{"formula": "α-cristobalite SiO2(101) with 4.9 single silanols per nm²", "case": "band of the symmetric C-H stretch of CH2 bonded to C and Ru (2 modes per cell) at the reacting site after the step O-H* + Ru(EtCp)(dmpd) → O-Ru(dmpd)* + EtCpH (dmpd = 2,4-dimethylpentadienyl), 1.6 nm² cell", "xc": "GGA-PBEsol", "remark": "the product may have lower forms", "avg. bond length (stretching bonds) [angstrom]": 1.100}